According to r2SCAN, B2 PtSc (Pm-3m, cubic) (structure optimized with r2SCAN) (remark: the lattice has imaginary phonons at 295 K in one or more functionals) has a mean Fermi velocity v_F of 8.51 ×10⁵ m/s.